Computed values

With DD-r2SCANH, we obtain for GeSnO4 in Cc a computed band gap Eg of 6.6 eV.